DFT results

formula	space group	case	theory	remark	result
GaRu4Y5	#123	-	PBEsol	-	GH 48.03 GPa; E_Hill 125.7 GPa; C11 197.7 GPa; C12 69.44 GPa; C13 72.71 GPa; C33 160.1 GPa
Pd13Si2	#2	-	vdW-DF2	doubtful: it includes the strain energy of another functional's geometry	ΔEf -0.09 eV per atom
Y2RhNi3Ga4	C222	Pb substituting for Ga (site 1 of 3), 1 in 12	r²SCAN	-	density of states within about 0.4 eV of the Fermi energy 0.562 states/eV per atom
BiS2Sb3Se2Te2	#8	-	PBEsol+D3	doubtful: it includes the strain energy of another functional's geometry	Sb2SSeTe–Bi2SSeTe mixing energy (C2/m endmembers as reference) -1.382 meV atom⁻¹